DFT results

At the DFT (r2SCAN) level, tetragonal ordered In0.8Ga0.2As0.8Sb0.2 in #119 ((001) in-plane biaxial strain of +1.5%, no out-of-plane cell relaxation) (remark: without LO-TO splitting) shows a highest zone-center phonon of 230 cm-1.
According to DFT (PBEsol), orthorhombic Ti3GaC in #63 (-2.4% strain applied along the [001] axis) (remark: without LO-TO splitting) has a highest zone-center phonon of 665 cm-1.
According to HISS, tetragonal Li2GaF5 in #123 (remark: without LO-TO splitting) has a highest zone-center phonon of 706 cm-1.
According to DFT (PBEsol), rhombohedral ordered Mg0.4Cd0.6S0.6Te0.4 in #160 (-0.8% strain applied along the [11-20] axis) (remark: without LO-TO splitting) has a highest zone-center phonon of 363 cm-1.
At the hybrid DFT (HSE06) level, chalcopyrite ZnSnAs2 in #122 (uniaxially strained by -2.4% along [001], zero transverse strain) (remark: without LO-TO splitting) shows a highest zone-center phonon of 244 cm-1.
According to PET-OMat-S (machine-learned potential), Cd2GeSiAs4 in I-4 (at 3 GPa) (remark: without LO-TO splitting) has a highest zone-center phonon of 381 cm-1.
At the DFT (PBEsol) level, monoclinic ordered Hg0.5Zn0.5Se0.5S0.5 in #9 (+2.4% strain applied along the [010] axis) (remark: without LO-TO splitting) shows a highest zone-center phonon of 303 cm-1.
At the DFT (r2SCAN) level, tetragonal Li2AuCu3 in #123 (remark: without LO-TO splitting) shows a highest zone-center phonon of 441 cm-1.
According to vdW-DF2, rhombohedral CdInAsS in #160 (remark: without LO-TO splitting) has a highest zone-center phonon of 232 cm-1.
At the SevenNet-l3i5 (machine-learned potential) level, orthorhombic TaV2C in #63 (remark: without LO-TO splitting) shows a highest zone-center phonon of 549 cm-1.
At the DFT (r2SCAN) level, Cd3STe2 in Imm2 (-2% biaxial strain in the (001) plane) (remark: without LO-TO splitting) shows a highest zone-center phonon of 263 cm-1.
At the MACE-MPA-0 (machine-learned potential) level, W2Nb3C5 in P-6m2 (remark: without LO-TO splitting) shows a highest zone-center phonon of 589 cm-1.